Computed values

According to r²SCAN+D3(BJ), tungsten sulfide selenide (WSeS) (C2/m, #12) has a configurational energy relative to the ordered C2/m structure containing 65% unlike pairs of 10.25 meV per atom.
According to HSE06+D3(BJ), WSeTe (C2/m, #12) (ordered C2/m structure with 55% unlike-atom pairs) (remark: doubtful: it includes the strain energy of another functional's geometry) has a configurational energy relative to the ordered C2/m structure containing 65% unlike pairs of -1.618 meV per atom.